Calculations on a P-for-O substitution in a sheet of H₂CdO₂ (12.5% P) with DFT (LDA) (remark: doubtful) yield a net spin moment of the cell of 0.373 μB and a largest spin moment on one atom of 0.109 μB.
Calculations on a neutral N vacancy (site 8 of 8) in SnGe3Si2N8 [Pm] (28-atom cell) with r2SCAN+D3(BJ)-ATM (remark: doubtful) yield a net spin moment of the cell of 0.417 μB and a largest spin moment on one atom of 0.027 μB.
With LAK, we obtain for a B-for-Si substitution (site 2 of 2) in GeSi₂N₄ [Cc, No. 9] (1 in 8) a net spin moment of the cell of 1 μB and a largest spin moment on one atom of 0.108 μB.
Calculations on a neutral Si vacancy defect (next to 4 Si) in ordered Ge₀.₂₅Si₀.₇₅ [P4̄m2, No. 115] (64-atom cell) with DFT (PBEsol) (remark: doubtful) yield a net spin moment of the cell of 0.316 μB and a largest spin moment on one atom of 0.015 μB.